DFT results

formula; case; theory; remark; result
free-standing (111) slab of polar orthorhombic (Pca21) ZrO2 with 6 cation layers; polar axis c, with 1 × (OH⁻ added on the positive face and H⁺ added on the negative face), doped with 1 La for Zr and 1 interstitial H per 46 Å² cell, dopants in the outermost cation layer at the polarization's negative face; r2SCAN+rVV10; "not checked against measurements; sensitive to the arrangement of H"; change on doping in the vacuum-level step (polarization's positive face minus polarization's negative face) 1.00 eV
vacuum-separated Hf0.5Zr0.5O2 (001) slab containing 6 cation layers and constructed from the monoclinic structure (space group P21/c); planes alternating Hf and Zr, 2×1 in-plane supercell, unpassivated, 1 Mg substituting Hf plus 1 O vacancy per 53 Å² surface cell, dopants mid-film; PBEsol on r2SCAN+rVV10 geometries; "not checked against measurements; its sign can depend on which middle layer the dopants took"; change on doping in the vacuum-level step (face with the higher vacuum level before doping minus face with the lower vacuum level before doping) 0.27 eV
a free-standing (111) film of 6 cation layers cut from polar orthorhombic (Pca21) ZrO2; polar axis c, 1×2 cell, with 2 × (OH⁻ added on the positive face and H⁺ added on the negative face), doped with 2 Y for Zr and 1 O vacancy per 92 Å² cell, dopants in the outermost cation layer at the polarization's negative face; PBEsol on r2SCAN+rVV10 geometries; "not checked against measurements; includes a lasting rearrangement of the host; sensitive to the arrangement of H"; change on doping in the vacuum-level step (polarization's positive face minus polarization's negative face) 0.39 eV
free-standing (001) slab of polar orthorhombic (Pca21) ZrO2 with 6 cation layers; polar axis along c, 1×2 supercell, positive face with 2 added OH⁻ and negative face with 2 added H⁺, 1 substitutional Al on Zr and 1 substitutional F on O per 53 Å² cell, dopants in the middle layers; LDA on r2SCAN+rVV10 geometries; "not checked against measurements; includes a rearrangement of a face; sensitive to the arrangement of H; its sign can depend on which middle layer the dopants took"; change on doping in the vacuum-level step (polarization's positive face minus polarization's negative face) -1.43 eV
free-standing (111) slab of polar orthorhombic (Pca21) Hf0.5Zr0.5O2 with 6 cation layers; polar axis c, Hf and Zr in alternate planes, 1×2 cell, with 2 × (OH⁻ added on the positive face and H⁺ added on the negative face), doped with 1 Si for Hf per 91 Å² cell, dopants in the middle layers; r2SCAN+rVV10; "not checked against measurements; sensitive to the arrangement of H; its sign can depend on which middle layer the dopants took"; change on doping in the vacuum-level step (polarization's positive face minus polarization's negative face) 0.00 eV
free-standing (010) slab of polar orthorhombic (Pca21) HfO2 with 6 cation layers; polar axis c, 2×1 cell, bare, doped with 2 N for O and 1 O vacancy per 53 Å² cell, dopants in the middle layers; LDA on r2SCAN+rVV10 geometries; "not checked against measurements; the doped film is only metastable; includes a rearrangement of a face; its sign can depend on which middle layer the dopants took"; change on doping in the vacuum-level step (face with the higher vacuum level before doping minus face with the lower vacuum level before doping) 0.00 eV
vacuum-separated Hf0.5Zr0.5O2 (-111) slab containing 6 cation layers and constructed from the monoclinic structure (space group P21/c); Hf and Zr in alternate planes, with 2 H2O taken up on each face, doped with 1 La for Hf and 1 interstitial H per 44 Å² cell, dopants in the second cation layer at the face with the higher vacuum level before doping; PBEsol on r2SCAN+rVV10 geometries; "not checked against measurements; sensitive to the arrangement of H"; change on doping in the vacuum-level step (face with the higher vacuum level before doping minus face with the lower vacuum level before doping) 0.23 eV
free-standing (111) slab of polar orthorhombic (Pca21) HfO2 with 6 cation layers; P ∥ c, 1 × (OH⁻ at +P, H⁺ at −P), 2 Y_Hf + 1 V_O per 45 Å² cell, dopants in the +P surface cation layer; LDA on r2SCAN+rVV10 geometries; "not checked against measurements; includes a lasting rearrangement of the host; sensitive to the arrangement of H"; change on doping in the vacuum-level step (polarization's positive face minus polarization's negative face) -0.92 eV
a free-standing (001) film of 6 cation layers cut from polar orthorhombic (Pca21) Hf0.5Zr0.5O2; polar axis c, Hf and Zr in alternate planes, 1×2 cell, with 2 × (OH⁻ added on the positive face and H⁺ added on the negative face), doped with 1 Ba for Hf and 1 O vacancy per 53 Å² cell, dopants in the outermost cation layer at the polarization's negative face; PBEsol on r2SCAN+rVV10 geometries; "not checked against measurements; sensitive to the arrangement of H"; change on doping in the vacuum-level step (polarization's positive face minus polarization's negative face) -0.51 eV
free-standing (001) slab of polar orthorhombic (Pca21) Hf0.5Zr0.5O2 with 6 cation layers; polar axis c, Hf and Zr in alternate planes, 1×2 cell, with 2 × (OH⁻ added on the positive face and H⁺ added on the negative face), doped with 1 Ce for Hf per 53 Å² cell, dopants in the middle layers; PBEsol on r2SCAN+rVV10 geometries; "not checked against measurements; sensitive to the arrangement of H; its sign can depend on which middle layer the dopants took"; change on doping in the vacuum-level step (polarization's positive face minus polarization's negative face) 0.13 eV